GaSnSe3 in #162, +1.5% equibiaxial strain in (0001)
functional: HISS
calculated band gap: 0.59 eV

Nb2Ru2CN2 in Imm2
functional: HSE
calculated band gap: 0.00 eV

Sc5Co4Pt in #123
functional: DFT-LDA
calculated band gap: 0.00 eV

Ti5S2Se6Te2 in #156, +2% (0001) biaxial strain, out-of-plane dimension fixed
functional: DFT-LDA
calculated band gap: 0.00 eV

MnCo4Tl2In in #47
functional: HSE
remark: doubtful: the cell isn't fully relaxed
calculated band gap: 0.00 eV

CdAlAsSe in #160, -3% equibiaxial strain in (0001)
functional: r²SCAN
calculated band gap: 1.52 eV

L12 Fe3Ga in #221
functional: optB86b-vdW
calculated band gap: 0.00 eV

Pd4Zn2AgSn in P4/mmm
functional: r²SCAN+SOC
calculated band gap: 0.00 eV